Simulation summary

lithium gold fluoride (Li2Au3F6) [C2/m, no. 12] / SevenNet-0 (machine-learned potential) / min. optical phonon freq. at Γ (imag. as negative) -191.7 cm^-1
Hf4Cr3N7 [C2/m] / SevenNet-l3i5 (machine-learned potential) / min. optical phonon freq. at Γ (imag. as negative) -83.32 cm^-1
CdHg3STe3 [Pmm2], +2.25% uniaxial strain along [100] / Stillinger-Weber (force field) / min. optical phonon freq. at Γ (imag. as negative) 42.46 cm^-1
Zr2Si3C5 [P3m1] / PET-OMat-S (machine-learned potential) / min. optical phonon freq. at Γ (imag. as negative) 40.28 cm^-1
ordered Si0.5Ge0.5 [R-3m, no. 166], biaxially strained by +3% in the (10-10) plane / GFN1-xTB (tight binding) / min. optical phonon freq. at Γ (imag. as negative) 76.06 cm^-1
sodium nickel telluride (NaNiTe2) [C2/c, no. 15] / PBEsol / min. optical phonon freq. at Γ (imag. as negative) 48.73 cm^-1
rubidium calcium hydride (Rb2CaH4) [I4/mmm, no. 139], -3% biaxial strain parallel to (110), zero out-of-plane strain / r²SCAN / min. optical phonon freq. at Γ (imag. as negative) 60.44 cm^-1
Si3C [R3m, no. 160], -1% [0001] uniaxial strain / GFN1-xTB (tight binding) (remark: doubtful: it relaxed to a cell whose proportions differ from the given one's by over 8%) / min. optical phonon freq. at Γ (imag. as negative) 130.1 cm^-1